Computed values

DFT-r2SCAN run on ScZnVO₄ (No. 74), v_V[0] defect, 28-atom supercell finished: electronic density of states near the Fermi level (within about 0.4 eV) = 0.128 states/eV per atom, spin polarization P close to the Fermi level = 99.61 %, cell spin magnetic moment = 3 Bohr magnetons
DFT-PBEsol run on CaMnRuGe₂ (No. 119), Cd_Ca defect, sublattice concentration 1/5 finished: electronic density of states near the Fermi level (within about 0.4 eV) = 0.517 states/eV per atom, spin polarization P close to the Fermi level = -11.97 %, cell spin magnetic moment = 12.82 Bohr magnetons, maximum atom-resolved spin moment = 2.701 Bohr magnetons
HSEsol run on YSc2GaC (P4/mmm) finished: electronic density of states near the Fermi level (within about 0.4 eV) = 0.157 states/eV per atom, polycrystalline shear modulus in the Voigt-Reuss-Hill approximation = 90.07 GPa, Hill-averaged Young's modulus = 209.9 GPa, C11 = 238.7 GPa, C12 = 50.08 GPa, C13 = 29.66 GPa
DFT-r2SCAN run on Ti₄MnSe₈ (No. 119), Tiᵢ[0] defect, 26-atom supercell finished: electronic density of states near the Fermi level (within about 0.4 eV) = 0.492 states/eV per atom, spin polarization P close to the Fermi level = 58.11 %, cell spin magnetic moment = 17.45 Bohr magnetons, maximum atom-resolved spin moment = 4.426 Bohr magnetons
DFT-HSE06 run on Sr₂Rh₃Pt (No. 166) finished: electronic density of states near the Fermi level (within about 0.4 eV) = 0.523 states/eV per atom
DFT-r2SCAN run on LaAuAs (No. 156) finished: electronic density of states near the Fermi level (within about 0.4 eV) = 0.498 states/eV per atom
DFT-HSE06 run on MnPt2Ag (P4/mmm) finished: electronic density of states near the Fermi level (within about 0.4 eV) = 0.323 states/eV per atom, maximum atom-resolved spin moment = 4.350 Bohr magnetons
r²SCAN+rVV10 run on Nb10Sn7 (P-31m) finished: electronic density of states near the Fermi level (within about 0.4 eV) = 0.597 states/eV per atom
OFR2 run on Ti₃WMo₂B₄ (No. 38), Mo_Ti[0] defect (10-fold site), 30-atom supercell finished: electronic density of states near the Fermi level (within about 0.4 eV) = 0.323 states/eV per atom
vdW-DF2 run on Ag₅Bi₂O₆ (No. 162), Mn_Ag defect (3-fold site), sublattice concentration 1/15 finished: electronic density of states near the Fermi level (within about 0.4 eV) = 0.137 states/eV per atom, spin polarization P close to the Fermi level = -13.06 %, cell spin magnetic moment = 2.938 Bohr magnetons, maximum atom-resolved spin moment = 2.424 Bohr magnetons
HSE03 run on Fr₂TaCl₆ (No. 225), Br_Cl defect, sublattice concentration 1/24 (remark: doubtful: the cell isn't fully relaxed) finished: electronic density of states near the Fermi level (within about 0.4 eV) = 0.707 states/eV per atom
DFT-HSE06 run on ZrSb (Cmcm), neutral H interstitial, 36-atom cell finished: electronic density of states near the Fermi level (within about 0.4 eV) = 0.416 states/eV per atom
DFT (LDA) run on LaY₂In₉ (No. 123), Sn_In defect (site 3 of 4), sublattice concentration 1/18 finished: electronic density of states near the Fermi level (within about 0.4 eV) = 0.454 states/eV per atom
MS-B86bl run on Nb₃Co (No. 223), Co_Nb[0] defect, 32-atom supercell finished: electronic density of states near the Fermi level (within about 0.4 eV) = 1.041 states/eV per atom
r²SCAN+rVV10 run on TiAl₇ (No. 225), V_Al[0] defect (next to 10 Al and 2 Ti), 32-atom supercell finished: electronic density of states near the Fermi level (within about 0.4 eV) = 0.543 states/eV per atom
MGGAC run on PdAgTl₂Cl₆ (No. 225) finished: electronic density of states near the Fermi level (within about 0.4 eV) = 0.268 states/eV per atom